zinc-blende ZnS (space group F-43m), temperature: 300
functional: Boltzmann equation in the hybrid HSE06
average κL at room temperature (HSE06, BTE): 35.37 W/(m K)
LTC in the most thermally resistive direction at room temperature from the phonon Boltzmann equation at the HSE06 level: 35.37 W/(m K)
lattice thermal conductivity anisotropy ratio κ_max/κ_min at room temperature (BTE, HSE06): 1.00
HSE06-BTE average phonon linewidth normalized by frequency at room temperature: 1.93 %
coherence (tunnelling) conductivity normalised to total κL at room temperature (HSE06 + BTE): 1.00 %
experiment: thermal conductivity 26.4 W/(m K) (zincblende, 273 K, mineral)

WTc4Si3 (tungsten technetium silicide) (space group I4/mcm), (110) face
functional: DFT-r2SCAN
surface formation energy: 2.31 J/m²

Ta2Ru4CdSn (space group P4/mmm)
functional: DFT-HSE06
computed Eg^dir: 0.32 eV

ZnAl4P4S (space group R3m)
functional: DFT-HSE06
minimum vertical separation between the two lowest conduction bands near the CBM (HSE06, up to 5 eV): 0.56 eV

Cd2ZnTe3 (space group P42/mmc), (112) surface
functional: r²SCAN+rVV10
surface formation energy: 0.18 J/m²

rutile zinc(II) fluoride (space group P42/mnm)
functional: DFT-r2SCAN
computed Eg^dir: 4.28 eV
experiment: band gap 7.0 eV

Li2Ba3Mg2Ga8N12 (space group Cm)
functional: DFT-r2SCAN
mass density: 5.70 g/cc
cohesive energy Ec: 4.12 eV per atom

α-NiS (space group P63/mmc), temperature: 300
functional: DFT-HSE06
HSE06-BTE ratio of four-phonon to total scattering for heat-conducting modes at room temperature: 5.9 %
phonon mean free path at 50% cumulative lattice thermal conductivity at room temperature (BTE, HSE06): 13.6 nm

LaCdGaTiO6 (space group Pc)
functional: r²SCANh, of the electrons alone, at long wavelengths
optical birefringence: 0.024
refractive index: 2.215

Sr17LaCoTi6Ge2O36 (space group I4mm)
functional: DD-r²SCANH with spin-orbit coupling
computed bandgap: 3.43 eV

RaBeSiS4 (space group I-4)
functional: DFT-r2SCAN
TD-DFT reflectivity R at λ = 58.4 nm: 18.2 %
TD-DFT reflectivity R at λ = 30.4 nm: 0.28 %
TD-DFT optical penetration depth δp at λ = 58.4 nm: 10.5 nm
TD-DFT optical penetration depth δp at λ = 30.4 nm: 172.5 nm
absorption length ratio L_abs(30.4 nm)/L_abs(58.4 nm): 16.4

Y4Mg3In14Sn3N24 (space group P3)
functional: DFT-r2SCAN
computed bandgap: 0.00 eV

Cu2ZnSiSe2S2 (space group C2)
functional: DFT-r2SCAN
maximum directional lattice thermal conductivity at room temperature from the Boltzmann transport equation with r2SCAN: 5.84 W/(m K)

In-Bi compound InBi3 (space group Pm-3m)
functional: r²SCAN+rVV10
E_f: 0.14 eV per atom

HfTiTaNb3O8N4 (space group P21), (100) surface
functional: DFT-r2SCAN
surface formation energy: 1.40 J/m²

3R-tungsten(IV) selenide (space group R3m)
functional: r²SCAN+rVV10
incompressibility: 51 GPa
experiment: WSe2 (P63/mmc): bulk modulus 72 GPa

Y2ON (space group I41/amd)
functional: DFT-r2SCAN
net magnetization: 0.00 μ_B/atom

GaAl3O6 (gallium aluminum oxide) (space group Ia-3)
functional: DFT-r2SCAN
mean atomic volume: 9.1 Å^3/atom

Ta-Au compound TaAu2 (space group Cmcm), start: r²SCAN
functional: G0W0@r²SCAN
hot-electron lifetime at 2 eV (G0W0): 3.9 fs
electron IMFP at 2 eV (G0W0): 1.7 nm
inelastic lifetime τ of 2 eV holes in the G0W0 approximation: 5.8 fs
G0W0 hole inelastic mean free path at 2 eV: 2.5 nm
electron IMFP at 5 eV (G0W0): 0.7 nm

Cs3Cu5O4 (cesium copper oxide) (space group C2/m)
functional: r²SCAN+U
energy relative to competing phases: 50 meV/atom

BaNiO2 (barium nickel oxide) (space group Cmcm), temperature: 600, bands: hse06, carriers: holes, doping: 19
functional: strained cells' stresses (r²SCAN+U)
longitudinal elastic stiffness given to AMSET: 126 GPa

Ca6PbN2Se (space group Fm-3m), temperature: 600, bands: hse06, carriers: holes, doping: 19
functional: strained cells' levels (r²SCAN, without spin-orbit coupling)
hole deformation potential: 1.9 eV

CaHf2N3 (calcium hafnium nitride) (space group C2/m), (10-1) face
functional: DFT-r2SCAN
electron work function: 1.64 eV

LiBiO3 (lithium bismuthate) (space group R3c)
functional: DFT-r2SCAN
mass density: 7.57 g/cc
cohesive energy Ec: 3.78 eV per atom

Cs2CdGeO4 (space group Pca21)
functional: DFT-HSE06
computed Eg^dir: 4.25 eV

WTe3O9 (10-10) surface (space group P31c)
functional: r²SCAN+rVV10
E_vac − E_VBM: 6.79 eV

Cu3Rh4O8 (copper rhodium oxide) (space group R-3m)
functional: DFT-r2SCAN
remark: the magnetic order is undecided
largest atomic magnetic moment: 0.16 μ_B
spontaneous magnetization: 0.06 T
absolute spin polarisation at the Fermi level: 70 %
FM stabilisation energy against the most favourable competing order: 0.0 meV per magnetic atom

GaAlSe3 (space group Pnma)
functional: DD-r²SCANH with spin-orbit coupling
computed bandgap: 3.17 eV

Ga2Ge2TeSe (space group R3m)
functional: r²SCAN+D4
net magnetization: 0.00 μ_B/atom

Li5Sc4TiRh4TlSn5 (space group I-4)
functional: DFT-r2SCAN
G: 55 GPa
elastic modulus (E): 139 GPa

Ba4Al6O13 (space group P63mc)
functional: DFT-r2SCAN
E_f: -3.16 eV per atom

LiLaMg2 (space group F-43m)
functional: DFT-r2SCAN
mean atomic volume: 25.8 Å^3/atom